The (100) surface of PtPdSi2 (Pmn21) (5.3 Å film) was studied in DFT-r2SCAN, where its density of states N(E) averaged over approximately E_F ± 0.4 eV equals 0.414 states/eV per atom.
hexagonal NbMoSe4 (P-6m2, No. 187) was studied in rev-vdW-DF2, where its lattice constant a equals 3.376 Å and its c equals 12.88 Å.
Within DFT-PBEsol, the (0 1 0) surface plane of orthorhombic Pt2GeSi (Pmc21, No. 26) (12.0 Å thin film) is found to have a density of states N(E) averaged over approximately E_F ± 0.2 eV of 0.428 states/eV per atom.
The (1 1 0) surface plane of tetragonal NaRbClI (P4mm, No. 99) (6.5 Å thin film) was studied in DFT-PBEsol, where its ionisation energy equals 5.94 eV.
A (110) film of NiAl (nickel monoaluminide) (thickness ~8 Å, Mn replacing the outermost Al atoms) was studied in DFT-PBE, where its magnetic moment per atom equals 1.06 μB/atom.
Within BLYP, Cr substituting for W (next to 12 Al) in W2CuAl5 (Cmmm) (under +1.6% of biaxial strain in the (110) plane, 12.5% Cr) is found to have a density of states N(E) averaged over approximately E_F ± 0.4 eV of 0.223 states/eV per atom, a degree of spin polarisation around E_F of 15.97 %, a M_tot per cell of 0.515 μB and a largest single-site spin moment (m_max) of 0.766 μB.
A neutral La-on-Y antisite in LaYB4C4 (P4/m) (40-atom cell) was studied in DFT-PBEsol, where its density of states N(E) averaged over approximately E_F ± 0.4 eV equals 0.184 states/eV per atom.
A neutral molybdenum vacancy (VMo) in trigonal MoTaN2 (P-3m1, No. 164) (simulation box of 36 atoms) was studied in BLYP, where its density of states N(E) averaged over approximately E_F ± 0.4 eV equals 0.338 states/eV per atom.
The (1 0 0) surface plane of alpha-PbO2-type germanium dioxide (4.3 Å thin film) was studied in DFT-r2SCAN, where its ionisation energy equals 8.50 eV.
Ga substituting for Sn in SnSi3C4 (P3m1) (under +1.5% of biaxial strain in the (0001) plane (on the ordered crystal's own axes), 1 in 4) was studied in DFT-PBE, where its lattice constant a equals 3.265 Å, its c equals 10.56 Å and its relative variation of the volume per atom equals -0.282 %.
Phosphorus on the silicon site (PSi) (site 4 of 5) in trigonal Ge7Si5 (P3m1, No. 156) (on 1 of 15 sublattice sites) was studied in HSE03 (remark: doubtful), where its M_tot per cell equals 0.999 μB.
The (0 0 1) surface plane of cubic CdO (cadmium oxide) (Fm-3m, No. 225) (20.9 Å thin film) was studied in DFT (LDA), where its surface energy γ equals 0.82 J/m^2. Experiment gives CdO (Fm-3m) a mean surface energy of 0.5 J/m² (rough surface enthalpy from heat of dissolution of powder, heat of solution calorimetry).